Simulation summary

According to r2SCAN on r2SCAN+rVV10 geometries, one HF molecule in organosilicate glass (SiCOH) with one methyl group to three Si (modelled as Si30C10O55H30) (at one cell's lowest site, centred 2.34 Å from the nearest atom of the undisturbed glass, closest contact H to O 1.63 Å) (remark: not checked against measurements; the glass is a bond-switching model) has a dissolution energy (referenced to the free gas, negative if favorable) of -0.47 eV.